Calculated properties

Task: estimate the r2SCAN with half a core hole result for an O atom (neighbours Ga at 1.86 Å (which has 5 O), Ga at 1.87 Å (3 O), Zn at 1.95 Å (5 O); 3.23 Å from the defect) at an O vacancy (charge 0; the missing O was bonded to 1 In, 2 Ga and 1 Zn; nearest metals Ga at 1.5 Å, Zn at 1.7 Å, Ga at 2.4 Å, In at 2.5 Å and In at 3.5 Å) in melt-quenched amorphous InGaZnO4 (quench rate 270 K/ps) (remark: such values missed their lab check; a learned potential made the glass).
Answer: O K-edge absorption onset shift relative to the same atom without the defect -0.60 eV and ΔE_centroid (O K-edge XAS, relative to the same atom without the defect) -0.06 eV